Simulation summary

Ti<sub>4</sub>Ni<sub>4</sub>Be<sub>2</sub>Si<sub>5</sub> (I4/mmm, #139)
functional: r2SCAN
remark: the magnetic order is undecided
magnetization M: 0.06 μB per atom